Simulation summary

We ran DFT (PBE) on the (100) surface of WMo [Cmmm] (6.3 Å film) and found that its surface formation energy is 3.6 J m-2. When LuGaO3 [P63cm] is calculated with PBEsol+D3(BJ), the calculated max. energy gap near EF is 2.739 eV and the calculated highest occupied to lowest unoccupied eigenvalue gap is 2.739 eV. When neutral interstitial B (B_i) in fluorite-type CoSi2 (cell size N_atoms = 48) is calculated with DFT (r2SCAN), the electronic DOS in a window of about ±0.4 eV centered on the Fermi energy is 0.259 states/eV per atom. We ran HSE06@PBE on the (100) Ga3P2As surface [#119] (5.8 Å thick layer) and found that its ionization energy is 5.6 eV. We ran DFT (PBEsol) on an As dopant on a Ge site (As_Ge) (next to 1 Ge, 1 Si and 2 Sn) in Si6Ge3CSn2 [#1] (substituted fraction x = 1/12) and found that its lattice parameter a is 6.684 Å, its cell length b is 6.686 Å, its unit cell dimension c is 6.715 Å, its ⟨d⟩ from the doped site to its 4 NNs is 2.498 Å and its change in average atomic volume is 0.051 %. We ran MACE-MPA-0 (machine-learned potential) on a neutral Mg interstitial in MgTiO3 [P-1] (30-atom cell, from the pure elements) and found that its formation energy E_f is 0.0 eV. We ran DFT (PBEsol) on a neutral Si monovacancy (V_Si) (site 1 of 9) in Si3C [#156] (36-atom supercell, C-rich conditions) and found that its formation energy E_f is -0.8 eV. When the (110) chalcopyrite CuInS2 surface (3.9 Å thick layer) is calculated with DFT (r2SCAN), the average nearest-neighbor distance ⟨dNN⟩ is 2.308 Å, the vertical distance between the film's topmost and bottommost nuclei is 2.514 Å and the minimum distance between any two atoms is 2.205 Å.